Task: estimate the r²SCAN result for NbTiWCo intermetallic in P4mm.
Answer: volume 15.1 Å³/atom

Q: What does r²SCAN give for RbCN in R3m?
A: The median energy of the optical transitions is 10.97 eV.

Q: What does PET-MAD-S 1.6 (machine-learned potential) give for the molybdenum platinum silicide MoPtSi in Pnma?
A: The shear modulus (Hill average) is 84.27 GPa, the Young's modulus (Hill average) is 226.1 GPa, the highest zone-centre vibration of the computed cell is 461.3 cm⁻¹, the Poisson's ratio (Hill average) is 0.342, the longitudinal speed of sound in a polycrystal is 5.324 km/s and the transverse speed of sound in a polycrystal is 2.612 km/s.

Task: estimate the PBEsol result for Ta4Mn3Fe intermetallic in Pmmm.
Answer: energy of formation -0.25 eV/atom

Task: estimate the PET-OMat-S (machine-learned potential) result for ordered Ag2Si0.5Ge0.5STe2 in Cm (1 + 1 superlattice).
Answer: elastic Debye temperature 147.5 K

Q: What does optPBE-vdW give for TiCoNiAl2 in Pc (2 + 2 superlattice)?
A: The calculated band gap is 0.00 eV.

Q: What does SevenNet-0 (machine-learned potential) give for Sc6SiGeS4 in Pmmm (1 + 1 superlattice)?
A: The energy of formation is -1.56 eV/atom.

Task: estimate the HSE06 result for ordered Sc2Zr0.5Ti0.5O in P-6m2 (1 + 1 superlattice) (remark: doubtful: it includes the strain energy of another functional's geometry).
Answer: energy of formation -1.50 eV/atom

Q: What does TPSS give for Ga2RuIr intermetallic in Fm-3m?
A: The density of states within about 0.4 eV of the Fermi level is 0.374 states/eV per atom.

Q: What does PBEsol give for Ni4InSb in F-43m?
A: The volume is 13.6 Å³/atom.

Q: What does PBEsol give for Ti2Nb2MoCo3 intermetallic in P4/mmm (4 + 4 superlattice)?
A: The energy of formation is -0.19 eV/atom.

Q: What does r²SCAN give for Hf2Zr4Pt3Rh3 intermetallic in Pmmm (1 + 1 superlattice)?
A: The density is 12.13 g/cm³, the mean distance to the nearest neighbour is 2.732 Å, the lattice constant a is 3.449 Å, the lattice constant b is 4.275 Å, the lattice constant c is 15.01 Å and the mean distance from Rh to its 11 nearest neighbours is 2.942 Å.

Task: estimate the PBEsol result for Sc4BC in P-4m2 (2 + 2 superlattice).
Answer: density of states within about 0.4 eV of the Fermi level 1.019 states/eV per atom

Q: What does PBEsol give for Y2La2GePTe2 in Cmm2 (2 + 2 superlattice)?
A: The energy of formation is -1.35 eV/atom.

Task: estimate the r²SCAN result for ordered Si0.5Ge0.5S2 in I-4 (1 + 1 superlattice).
Answer: elastic Debye temperature 304.6 K

Task: estimate the LDA result for Pd4CoNi intermetallic in P4/nmm.
Answer: net moment 0.67 μB/atom